Computed values

r2SCAN ΔSCF on r2SCAN+rVV10 geometries run on hydroxylated α-cristobalite SiO2(101) (single silanols, 4.9 OH/nm²), Co atom (in C2CoNO3; bonded to N and 2 C, and to O of the surface) of the adsorbed product of the step Co(CO)3(NO) → Co(CO)2(NO)* + CO, adsorbed at a surface density of 0.61 × 10¹⁴ per cm² (remark: its lab check passed, but had no case like this; its calibration, in a metal, may not carry over; the product may have lower forms; less sure for a transition metal in a compound) finished: Co 2p3/2 BE (vs. E_vac of the adsorbate-free surface, one-point calibration to experiment) = 786.38 eV
r2SCAN+rVV10 run on m-HfO2(-111) surface, adsorbate-free, reaction SiH3* → SiH2* + H* (further dissociation; following SiH3(NiPr2) → SiH3* + NiPr2*; the grafted Si is bonded to one O of the surface), 1.31 nm² supercell finished: TS bond length of the new H-Hf bond = 1.93 angstrom, TS bond length of the new Si-O bond = 1.70 angstrom, TS bond length of the scissile Si-H bond = 2.29 angstrom, lower bound on the imaginary frequency of the transition state = 278 cm⁻¹